We ran LAK on r2SCAN geometries on a Zn atom (neighbours O at 1.95, 2.03, 2.04, 2.09 and 2.30 Å; nearest metal Zn at 2.76 Å; 5.06 Å from the defect) at an O vacancy holding one H (charge 0; as H on metal; the missing O was bonded to 1 In, 1 Ga and 1 Zn; nearest metals Ga at 2.0 Å, In at 2.0 Å, Zn at 2.1 Å, Zn at 2.8 Å and Ga at 3.0 Å) in amorphous InGaZnO4 (cooled at 3 K/ps) (remark: a learned potential made the glass; it may ionize in a larger cell; this form is never the stable one in HSE06) and found that its local s spin magnetization inside the PAW sphere is 0.006 electrons, its on-site p spin magnetisation within the PAW radius is 0.004 electrons and its nd↑ − nd↓ in the atom's PAW sphere is 0.001 electrons.
When a Zn atom (neighbours O at 1.91, 2.00, 2.05 and 2.16 Å; H at 1.76 Å; nearest metal Zn at 2.88 Å; 1.76 Å from the defect) at interstitial H (charge 0; as H on metal; nearest metals Zn at 1.8 Å, Zn at 1.9 Å, Ga at 2.5 Å, Ga at 3.2 Å and Zn at 3.5 Å) in amorphous Ga-Zn-O with Ga:Zn = 1:1 is calculated with r²SCAN (remark: a learned potential made the glass; the structure isn't a minimum in HSE06; this form is never the stable one in HSE06), the local s spin magnetization inside the PAW sphere is -0.008 electrons, the on-site p spin magnetisation within the PAW radius is 0.007 electrons and the nd↑ − nd↓ in the atom's PAW sphere is 0.063 electrons.